First-principles data

Task: estimate the mBEEF result for the Mo3N2 (10-11) surface in R-3m (9.8 Å thick).
Answer: work function Φ 4.44 eV

Q: What does PBEsol give for the (110) surface of ZrAg4 in I4/m (13.9 Å film)?
A: The E_surf is 1.41 J/m².

Task: estimate the HISS result for Pt substituting for Rh (PtRh) in SrRhNiGa2 in I-4m2 (sublattice concentration 1/5).
Answer: DOS near E_F (about ±0.4 eV) 0.319 states/eV per atom

Task: estimate the PBEsol result for Mn3Si4 in I4/mmm.
Answer: DOS near E_F (about ±0.4 eV) 0.628 states/eV per atom, spin polarization ratio near the Fermi energy -13.89 % and largest on-site spin moment 0.352 μB

Q: What does PBEsol give for Mn substituting for Ni (MnNi) (next to 8 Fe and 4 Ni) in Fe3PtNi3 in I4mm (sublattice concentration 1/15) (remark: doubtful)?
A: The lattice constant a is 2.550 Å, the unit-cell parameter c is 24.85 Å, the doped-site bond distance d_avg, averaged over the 12 nearest neighbours is 2.508 Å and the volume change per atom is -0.197 %.

Q: What does HSE06 give for the ordered InP0.8Sb0.2 (010) surface in Cm (6.4 Å thick)?
A: The valence band maximum below the vacuum level is 5.44 eV.

Q: What does PBEsol give for W4AlSe8 in F-43m?
A: The ΔE_f is -0.50 eV/atom.

Task: estimate the r2SCAN result for Zr substituting for Nb (ZrNb) in fergusonite GdNbO4 (sublattice concentration 1/4).
Answer: total magnetic moment per cell 27 μB and largest on-site spin moment 6.743 μB